First-principles data

## Cu–La–Al glass (64 at.% Cu, 23 at.% La and 13 at.% Al)
r²SCAN results
remark: a learned potential made the glass; this method failed its lab check
total thermal conductivity (600 K): 10.6 W/(m K)

## amorphous W80Cu15P5
r²SCAN results
remark: a learned potential made the glass; this method failed its lab check
total thermal conductivity (100 K): 2.10 W/(m K)
total thermal conductivity (150 K): 2.98 W/(m K)
total thermal conductivity (200 K): 3.83 W/(m K)
total thermal conductivity (250 K): 4.66 W/(m K)
total thermal conductivity (400 K): 7.15 W/(m K)
total thermal conductivity (500 K): 8.83 W/(m K)

## amorphous Mo57N24Zn19
r²SCAN results
remark: a learned potential made the glass; this method failed its lab check
total thermal conductivity (600 K): 8.34 W/(m K)

## CaMg glass (atomic ratio Ca:Mg = 70:30)
r²SCAN results
remark: a learned potential made the glass; this method failed its lab check
total thermal conductivity (100 K): 4.33 W/(m K)
total thermal conductivity (150 K): 6.37 W/(m K)
total thermal conductivity (200 K): 8.39 W/(m K)
total thermal conductivity (250 K): 10.4 W/(m K)
total thermal conductivity (400 K): 16.2 W/(m K)
total thermal conductivity (500 K): 19.8 W/(m K)

## amorphous Ni57W43
r²SCAN results
remark: a learned potential made the glass; some cells are partly ordered; this method failed its lab check
total thermal conductivity (600 K): 11.6 W/(m K)

## Zr–N glass (62 at.% Zr and 38 at.% N)
r²SCAN results
remark: a learned potential made the glass; some cells are partly ordered; this method failed its lab check
total thermal conductivity (100 K): 1.32 W/(m K)
total thermal conductivity (150 K): 1.85 W/(m K)
total thermal conductivity (200 K): 2.34 W/(m K)
total thermal conductivity (250 K): 2.80 W/(m K)
total thermal conductivity (400 K): 4.17 W/(m K)
total thermal conductivity (500 K): 5.09 W/(m K)

## amorphous Ni52W36N12
r²SCAN results
remark: a learned potential made the glass; this method failed its lab check
total thermal conductivity (600 K): 9.75 W/(m K)

## amorphous Ni44Ta31B18P7
r²SCAN results
remark: a learned potential made the glass; this method failed its lab check
total thermal conductivity (100 K): 1.68 W/(m K)
total thermal conductivity (150 K): 2.37 W/(m K)
total thermal conductivity (200 K): 3.03 W/(m K)
total thermal conductivity (250 K): 3.68 W/(m K)
total thermal conductivity (400 K): 5.65 W/(m K)
total thermal conductivity (500 K): 7.00 W/(m K)

## NiW glass (atomic ratio Ni:W = 70:30)
r²SCAN results
remark: a learned potential made the glass; some cells are partly ordered; this method failed its lab check
total thermal conductivity (100 K): 2.25 W/(m K)
total thermal conductivity (150 K): 3.24 W/(m K)
total thermal conductivity (200 K): 4.17 W/(m K)
total thermal conductivity (250 K): 5.08 W/(m K)
total thermal conductivity (400 K): 7.80 W/(m K)
total thermal conductivity (500 K): 9.62 W/(m K)

## Ti–W–B glass (64 at.% Ti, 6 at.% W and 30 at.% B)
r²SCAN results
remark: a learned potential made the glass; this method failed its lab check
total thermal conductivity (600 K): 7.92 W/(m K)

## Ni–Zr–Si glass (58 at.% Ni, 35 at.% Zr and 7 at.% Si)
r²SCAN results
remark: a learned potential made the glass; this method failed its lab check
total thermal conductivity (100 K): 1.91 W/(m K)
total thermal conductivity (150 K): 2.70 W/(m K)
total thermal conductivity (200 K): 3.43 W/(m K)
total thermal conductivity (250 K): 4.15 W/(m K)
total thermal conductivity (400 K): 6.26 W/(m K)
total thermal conductivity (500 K): 7.66 W/(m K)

## amorphous Cu56B22P22
r²SCAN results
remark: a learned potential made the glass; this method failed its lab check
total thermal conductivity (100 K): 1.18 W/(m K)
total thermal conductivity (150 K): 1.66 W/(m K)
total thermal conductivity (200 K): 2.11 W/(m K)
total thermal conductivity (250 K): 2.56 W/(m K)
total thermal conductivity (400 K): 3.85 W/(m K)
total thermal conductivity (500 K): 4.67 W/(m K)

## W–Si–P glass (55 at.% W, 21 at.% Si and 24 at.% P)
r²SCAN results
remark: a learned potential made the glass; this method failed its lab check
total thermal conductivity (100 K): 1.44 W/(m K)
total thermal conductivity (150 K): 2.03 W/(m K)
total thermal conductivity (200 K): 2.60 W/(m K)
total thermal conductivity (250 K): 3.17 W/(m K)
total thermal conductivity (400 K): 4.93 W/(m K)
total thermal conductivity (500 K): 6.14 W/(m K)

## amorphous Mo68Ta26Si6
r²SCAN results
remark: a learned potential made the glass; some cells are partly ordered; this method failed its lab check
total thermal conductivity (600 K): 12.9 W/(m K)

## W–Zn glass (62 at.% W and 38 at.% Zn)
r²SCAN results
remark: a learned potential made the glass; some cells are partly ordered; this method failed its lab check
total thermal conductivity (600 K): 8.53 W/(m K)

## Zr–Nb–B glass (67 at.% Zr, 11 at.% Nb and 22 at.% B)
r²SCAN results
remark: a learned potential made the glass; this method failed its lab check
total thermal conductivity (100 K): 1.92 W/(m K)
total thermal conductivity (150 K): 2.70 W/(m K)
total thermal conductivity (200 K): 3.46 W/(m K)
total thermal conductivity (250 K): 4.22 W/(m K)
total thermal conductivity (400 K): 6.52 W/(m K)
total thermal conductivity (500 K): 8.08 W/(m K)

## Zr–Nb–B glass (53 at.% Zr, 22 at.% Nb and 25 at.% B)
r²SCAN results
remark: a learned potential made the glass; this method failed its lab check
total thermal conductivity (100 K): 1.89 W/(m K)
total thermal conductivity (150 K): 2.67 W/(m K)
total thermal conductivity (200 K): 3.43 W/(m K)
total thermal conductivity (250 K): 4.18 W/(m K)
total thermal conductivity (400 K): 6.45 W/(m K)
total thermal conductivity (500 K): 7.97 W/(m K)

## W–Ni glass (73 at.% W and 27 at.% Ni)
r²SCAN results
remark: a learned potential made the glass; some cells are partly ordered; this method failed its lab check
total thermal conductivity (600 K): 11.5 W/(m K)

## W–Ta–B–N glass (53 at.% W, 5 at.% Ta, 37 at.% B and 5 at.% N)
r²SCAN results
remark: a learned potential made the glass; this method failed its lab check
total thermal conductivity (600 K): 8.91 W/(m K)

## Zr–Ni–Cu glass (62 at.% Zr, 21 at.% Ni and 17 at.% Cu)
r²SCAN results
remark: a learned potential made the glass; this method failed its lab check
total thermal conductivity (600 K): 9.83 W/(m K)

## amorphous Zr40Cu35Al15Ni10
r²SCAN results
remark: a learned potential made the glass; this method failed its lab check
total thermal conductivity (100 K): 1.78 W/(m K)
total thermal conductivity (150 K): 2.51 W/(m K)
total thermal conductivity (200 K): 3.21 W/(m K)
total thermal conductivity (250 K): 3.90 W/(m K)
total thermal conductivity (400 K): 6.00 W/(m K)
total thermal conductivity (500 K): 7.41 W/(m K)

## AlW glass (atomic ratio Al:W = 75:25)
r²SCAN results
remark: a learned potential made the glass; some cells are partly ordered; this method failed its lab check
total thermal conductivity (600 K): 6.18 W/(m K)

## Zr–Cu glass (62 at.% Zr and 38 at.% Cu)
r²SCAN results
remark: a learned potential made the glass; this method failed its lab check
total thermal conductivity (100 K): 2.02 W/(m K)
total thermal conductivity (150 K): 2.84 W/(m K)
total thermal conductivity (200 K): 3.62 W/(m K)
total thermal conductivity (250 K): 4.39 W/(m K)
total thermal conductivity (400 K): 6.70 W/(m K)
total thermal conductivity (500 K): 8.26 W/(m K)

## amorphous Ni50Al29B12Si9
r²SCAN results
remark: a learned potential made the glass; some cells are partly ordered; this method failed its lab check
total thermal conductivity (600 K): 9.30 W/(m K)

## W–Al–Zr glass (58 at.% W, 21 at.% Al and 21 at.% Zr)
r²SCAN results
remark: a learned potential made the glass; this method failed its lab check
total thermal conductivity (100 K): 1.79 W/(m K)
total thermal conductivity (150 K): 2.55 W/(m K)
total thermal conductivity (200 K): 3.29 W/(m K)
total thermal conductivity (250 K): 4.02 W/(m K)
total thermal conductivity (400 K): 6.24 W/(m K)
total thermal conductivity (500 K): 7.75 W/(m K)

## W–Si–N glass (56 at.% W, 5 at.% Si and 39 at.% N)
r²SCAN results
remark: a learned potential made the glass; this method failed its lab check
total thermal conductivity (100 K): 1.21 W/(m K)
total thermal conductivity (150 K): 1.69 W/(m K)
total thermal conductivity (200 K): 2.14 W/(m K)
total thermal conductivity (250 K): 2.60 W/(m K)
total thermal conductivity (400 K): 3.98 W/(m K)
total thermal conductivity (500 K): 4.93 W/(m K)

## Mo–Nb–Ti glass (59 at.% Mo, 25 at.% Nb and 16 at.% Ti)
r²SCAN results
remark: a learned potential made the glass; some cells are partly ordered; this method failed its lab check
total thermal conductivity (100 K): 2.79 W/(m K)
total thermal conductivity (150 K): 3.99 W/(m K)
total thermal conductivity (200 K): 5.14 W/(m K)
total thermal conductivity (250 K): 6.27 W/(m K)
total thermal conductivity (400 K): 9.64 W/(m K)
total thermal conductivity (500 K): 11.9 W/(m K)

## Cu–Zr glass (59 at.% Cu and 41 at.% Zr)
r²SCAN results
remark: a learned potential made the glass; this method failed its lab check
total thermal conductivity (100 K): 1.93 W/(m K)
total thermal conductivity (150 K): 2.72 W/(m K)
total thermal conductivity (200 K): 3.46 W/(m K)
total thermal conductivity (250 K): 4.21 W/(m K)
total thermal conductivity (400 K): 6.46 W/(m K)
total thermal conductivity (500 K): 7.98 W/(m K)

## Cu–Ni–P glass (66 at.% Cu, 19 at.% Ni and 15 at.% P)
r²SCAN results
remark: a learned potential made the glass; this method failed its lab check
total thermal conductivity (600 K): 12.5 W/(m K)

## W–Zr glass (68 at.% W and 32 at.% Zr)
r²SCAN results
remark: a learned potential made the glass; this method failed its lab check
total thermal conductivity (100 K): 2.02 W/(m K)
total thermal conductivity (150 K): 2.87 W/(m K)
total thermal conductivity (200 K): 3.70 W/(m K)
total thermal conductivity (250 K): 4.53 W/(m K)
total thermal conductivity (400 K): 7.08 W/(m K)
total thermal conductivity (500 K): 8.84 W/(m K)

## Cu–Zr–Zn–Si glass (31 at.% Cu, 27 at.% Zr, 26 at.% Zn and 16 at.% Si)
r²SCAN results
remark: a learned potential made the glass; some cells are partly ordered; this method failed its lab check
total thermal conductivity (600 K): 7.97 W/(m K)

## Ta–Ti–Ni glass (46 at.% Ta, 44 at.% Ti and 10 at.% Ni)
r²SCAN results
remark: a learned potential made the glass; some cells are partly ordered; this method failed its lab check
total thermal conductivity (600 K): 10.1 W/(m K)